DFT (r2SCAN) predicts that hcp Ru(10-10) with one adsorbed Ru atom per cell (cut leaving the top layer 0.78 Å over the layer below, lateral cell area 92 Å²) (remark: not checked against measurements) has a k∥-conserving fraction of electron reflection of 0.69 and a probability of electron reflection into another band of 0.55.
r2SCAN+rVV10 gives (Y, Ta) co-doped anatase TiO₂ (1 Y_Ti + 1 Ta_Ti in 8 f.u.) (most favorable arrangement found, P1 symmetry, no external stress) (remark: not checked against measurements) an O character of the VBM of 0.97, a proportion of the conduction band edge derived from titanium states of 0.92 and a proportion of the conduction band edge derived from tantalum states of 0.05.
ωB97M-V//ωB97X-D3(BJ) gives gaseous Mo (name: molybdenum atom) (remark: not checked against measurements) an adiabatic ionisation energy of 6.91 eV.
LAK on r2SCAN geometries predicts that an O atom (of a hydroxyl; neighbours In at 2.11 Å (which has 5 O), In at 2.25 Å (5 O), In at 2.31 Å (6 O); H at 0.989 Å; 0.99 Å from the defect) at interstitial H (charge +1; as a hydroxyl; nearest metals In at 2.5 Å, In at 2.6 Å, Ga at 2.6 Å, In at 2.6 Å and In at 2.7 Å) in a-In-Ga-O (cation ratio In:Ga = 2:1) (remark: such values missed their lab check; a learned potential made the glass) has a C_Q(¹⁷O) of -4.81 MHz and an electric field gradient asymmetry parameter of 0.40.